DFT results

Compound & Space group & Method & G_H [GPa] & E_VRH [GPa] \\
\hline
InGa5Al2P8 & Cm & GFN1-xTB (tight binding) & 37.41 & 95.37 \\